Task: estimate the LDA result for the v_In^{0} defect (11-fold site) in Ni2In3 [No. 164] (supercell size: 30 atoms, chemical potential limit: Ni-rich) (remark: doubtful).
Answer: formation energy 1.36 eV

Task: estimate the SevenNet-l3i5+D3(BJ) (machine-learned potential) result for magnesium metagermanate [No. 12].
Answer: shear modulus (Hill average) 33.15 GPa and Young's modulus (Hill average) 91.99 GPa